Computed values

| formula | symmetry | system | method | remark | result |
|---|---|---|---|---|---|
| La₄PtSeTe₂ | Imma, orthorhombic | - | HSE06 | - | calculated electronic band gap 0.00 eV |
| Ru₂P₃N | Pm, monoclinic | - | PBEsol | - | volume 12.9 A^3/atom |
| TiSe (112̄0) | P6̄m2, hexagonal | 8.4 Å film | PBEsol | - | workfunction 3.81 eV |
| 2H-SnS2 | P-3m1 | V substituting for Sn, 1 in 9 | optB88-vdW | doubtful | net magnetic moment of the simulation cell (spin only) 1 μ_B |
| Fe₃Ga₂ | - | (101̄1) thin film, about 8 Å thick, with Ru for the outermost Fe | r2SCAN | - | average DOS within approximately ±0.2 eV of the Fermi level 0.615 states/eV per atom; spin polarization near the Fermi level -30.28 %; largest on-site spin moment 2.690 μ_B |
| Sr₈Pd₅Au | I4̄, tetragonal | neutral Au self-interstitial, 28-atom cell | TM | - | average DOS within approximately ±0.4 eV of the Fermi level 0.480 states/eV per atom |
| Co₂Cu₅ | R3̄m, rhombohedral | Ga-on-Co substitution, 25% Ga | r2SCAN | - | average DOS within approximately ±0.4 eV of the Fermi level 0.444 states/eV per atom; spin polarization near the Fermi level -37.35 %; net magnetic moment of the simulation cell (spin only) 5.392 μ_B; largest on-site spin moment 1.912 μ_B |
| Sc2ZrAlC | P4/mmm | neutral Zr vacancy, 30-atom cell, from the pure elements | LDA | doubtful: it includes the strain energy of another functional's geometry | defect formation enthalpy ΔHf 3.90 eV |
| GdAgSi | P6̄2m, hexagonal | - | HSEsol | - | total magnetic moment per atom 2.35 μB per atom |
| Nb₃Ru₅B₂ | P4/mbm, tetragonal | neutral interstitial O, 40-atom cell | PBEsol | - | average DOS within approximately ±0.4 eV of the Fermi level 0.336 states/eV per atom |
| 24R-SiC | - | Zn-on-Si substitution (site 1 of 8), 12.5% Zn | WC | - | calculated energy gap between occupied and unoccupied states 0.000 eV |
| RuPtNi₂Al₄ | P4mm, tetragonal | neutral vacant Pt site, 32-atom cell | HISS | - | average DOS within approximately ±0.4 eV of the Fermi level 0.258 states/eV per atom |
| Li₃IrO₄ | P1̄, triclinic | neutral Ir-on-Li antisite (site 2 of 2), 32-atom cell | r2SCAN | doubtful | net magnetic moment of the simulation cell (spin only) 0.123 μ_B; largest on-site spin moment 0.845 μ_B |
| TaPtZn₂ | P4mm, tetragonal | - | HSE06 | - | average DOS within approximately ±0.2 eV of the Fermi level 0.214 states/eV per atom; mean carrier speed at the Fermi energy 7.589 10⁵ m/s |
| V2GaC | P63/mmc | Pb substituting for Ga, 1 in 8 | HSE06 | - | average DOS within approximately ±0.4 eV of the Fermi level 0.413 states/eV per atom |
| Ga₃Al₂P₂Sb₃ | R3m, rhombohedral | - | PET-OMat-S (machine-learned potential) | - | volume 26.2 A^3/atom |
| Co₃Pt (100) | I4/mmm, tetragonal | 7.2 Å film | r2SCAN | doubtful: it includes the strain energy of another functional's geometry | specific surface energy 2.23 J m⁻² |
| Y2Ir3Ga | P63/mmc | (10-10) surface, 14.2 Å film | r2SCAN | - | specific surface energy 2.03 J m⁻² |
| ZnBi₂O₄ (010) | C2/m, monoclinic | 3.4 Å film | r2SCAN | - | calculated electronic band gap 2.30 eV |
| WMoIrAg | Pmma | (001) surface, 9.8 Å film | PBEsol+DMFT | - | maximum PM-phase persistent d-shell moment 0.572 μ_B; largest instantaneous d-shell magnetic moment 1.964 μ_B; quasi-particle mass in units of the bare band mass 1.281 |
| Ba₅AuAg₄ | P4/mmm, tetragonal | neutral Ba-on-Au antisite, 40-atom cell, from the pure elements | PBEsol | - | defect formation enthalpy ΔHf 2.09 eV |
| Mg₂ZnSn₅O₈ | Pmm2, orthorhombic | In-on-Mg substitution (site 2 of 2), 1 in 4 | HSE06 | doubtful: it includes the strain energy of another functional's geometry | energy of substitution 2.96 eV |
| Sc3Pd7 | C2/m | (100) surface, 14.1 Å film | PBEsol | - | average DOS within approximately ±0.2 eV of the Fermi level 0.387 states/eV per atom |
| UFe₈Al₄ | C2/m, monoclinic | neutral Al-on-Fe antisite (site 1 of 2), 26-atom cell, from the pure elements | PBEsol | doubtful | defect formation enthalpy ΔHf -0.13 eV |
| WSTe | P1, triclinic | As-on-Te substitution (site 1 of 4), 1 in 8 | HSE06 | doubtful: it includes the strain energy of another functional's geometry | energy of substitution 0.62 eV |
| Pd₅Au₂Cu | Pbam, orthorhombic | neutral vacant Cu site, 32-atom cell, from the pure elements | optB88-vdW | doubtful: it includes the strain energy of another functional's geometry | defect formation enthalpy ΔHf 1.34 eV |
| SrRhSn | P4/nmm, tetragonal | - | PET-OMAD-S (machine-learned potential) | - | shear modulus (VRH average) 24.34 GPa; Young's modulus (Voigt–Reuss–Hill average) 62.34 GPa; elastic stiffness coefficient c11 90.66 GPa; elastic stiffness coefficient c12 25.97 GPa; elastic stiffness coefficient c13 33.45 GPa; elastic stiffness coefficient c33 63.20 GPa |
| GeTiTe₃ | - | neutral vacant Ti site in a sheet, 30-atom cell | r2SCAN | - | average DOS within approximately ±0.4 eV of the Fermi level 0.415 states/eV per atom; spin polarization near the Fermi level 43.01 %; net magnetic moment of the simulation cell (spin only) 2.001 μ_B; largest on-site spin moment 0.655 μ_B |
| ZrTa₈Nb₂ (001) | C2/m, monoclinic | 21.4 Å film | PET-MAD-S 1.6 (machine-learned potential) | - | specific surface energy 2.72 J m⁻² |
| SrMgIrO6 | P312 | neutral O vacancy, 27-atom cell | HSE06 | doubtful: the run may have ended in a false, metastable or unconverged electronic or spin state | average DOS within approximately ±0.4 eV of the Fermi level 0.293 states/eV per atom |
| 3R-CuInO₂ | - | Sb-on-In substitution, 1 in 7 | N12-SX | - | calculated largest energy gap near the Fermi level 2.268 eV; calculated energy gap between occupied and unoccupied states 2.268 eV |
| HfRh₄Zn₂Si | P4/mmm, tetragonal | - | HSE12 | - | average DOS within approximately ±0.4 eV of the Fermi level 0.165 states/eV per atom |